First-principles data

Q: What does r2SCANh give for CuAsTe [Pnma]?
A: The enthalpy of formation is -0.1 eV/atom.

Task: estimate the DFT (LDA) result for ZrUC₂ [R3̄m].
Answer: enthalpy of formation -0.5 eV/atom